First-principles data

Moᵢ migration in hexagonal Ti₅Si₃ in P6₃/mcm, No. 193 was studied in PBEsol on r2SCAN geometries (remark: not checked against measurements; a lower, disordered structure isn't counted), where its energy of the true interstitial relative to the lowest-energy configuration, in which it occupies a host site equals 0.15 eV.